| crystal | case | theory | remark | interatomic distance between bonded Cl and Zr atoms [Å] | perpendicular height above the outermost heavy atom of the adsorbate-free substrate [Å] |
|---|---|---|---|---|---|
| hydroxylated monoclinic HfO2(-111), with 2.3 terminal OH and 2.3 bridging OH per nm² | Cl atom (in Cl3Zr; bonded to Zr) of reacted ZrCl4 (split into Cl3Zr (on Hf and O) and Cl (on Hf)), coverage 0.76 per nm² | r2SCAN+rVV10 | other products may be lower | 2.36 | 2.4 |